Simulation summary

Crystal	Space group	System	Theory	Remark	Conduction-band effective mass [m0]
Zn<sub>2</sub>MgS<sub>2</sub>Se	P3m1	-	WC	-	0.16
ScGaBN<sub>3</sub>	P3m1	-	PBE	-	0.90
ordered NaTa<sub>0.5</sub>Nb<sub>0.5</sub>O<sub>3</sub>	R-3	-	LDA	doubtful	0.46
B<sub>2</sub>NP	P-6m2	-	LDA	-	0.28
LaTaO4	Cmc21	-3.6% biaxial strain in the (001) plane, other dimensions held	PBE	doubtful	1.70
Al<sub>3</sub>LuLa<sub>2</sub>O<sub>9</sub>	Cmmm	6 GPa	LAK	-	0.52
rhombohedral perovskite rubidium germanium iodide	-	under biaxial strain of +3% in the (10-10) plane, other dimensions fixed	vdW-DF-cx	doubtful: the k-mesh, or the interpolation on it, may be too coarse	0.20
ordered Sr<sub>0.5</sub>Ca<sub>0.5</sub>SnO<sub>3</sub>	Fm-3m	2.5 GPa	r2SCAN	-	0.24
ordered Sn<sub>0.5</sub>Ge<sub>1.5</sub>SiN<sub>4</sub>	Pm	-	PBEsol	-	0.31
α-LiH<sub>2</sub>N	-	(110) in-plane biaxial strain of -4.5%	r2SCAN	-	0.56
ordered In<sub>2</sub>Sn<sub>0.5</sub>Si<sub>0.5</sub>O<sub>5</sub>	Amm2	-	r2SCAN	-	0.25
GeSi<sub>2</sub>N<sub>4</sub>	Pm	(100) in-plane biaxial strain of -1.5%	GFN1-xTB (tight binding)	-	1.21